Computed values

Within SevenNet-l3i5 (machine-learned potential), rhombohedral Cd₂S₃Se₂Zn₃ (R3m) is found to have a bulk modulus of 57 GPa.

Within DFT (PBEsol), cubic Ir₇Sn (Fm3̄m) is found to have a bulk modulus of 340 GPa.

Within PBEsol+DMFT, quaternary Heusler CoCrFeGe (F4̄3m) (-1.6% isotropic strain within the (001) plane) is found to have a computed band gap of 0.00 eV.

monoclinic GaSe₂Te₂YZn (C2) was studied in DFT (PBEsol), where its mean distance from the Y site to its 4 nearest neighbours equals 2.929 Å.